{"formula": "Co3Cr2Ta6V", "sg": "Immm", "xc": "PBEsol", "magnetic moment per atom [Bohr magnetons per atom]": 0.19}